According to LAK with a full core hole on r²SCAN geometries, an O atom (of a hydroxyl; neighbours Zn at 2.02 Å (which has 4 O), Zn at 2.12 Å (4 O), In at 2.15 Å (5 O); H at 0.978 Å; 0.98 Å from the defect) at interstitial H (charge +1; as a hydroxyl; nearest metals Zn at 2.3 Å, Zn at 2.4 Å, In at 2.6 Å, Zn at 2.7 Å and Ga at 2.9 Å) in reduced-density amorphous InGaZnO4 (ρ = 4.75 g cm⁻³) (broadened by 1 eV, energy scale aligned to the experimental peak of ZnO) (remark: not checked against measurements; a learned potential made the glass) has an absolute height of the 1st of 2 peaks in the oxygen K-edge absorption spectrum of 1.46 Mb and an O K-edge XANES peak height (absolute cross section, 2nd of 2 peaks) of 1.06 Mb.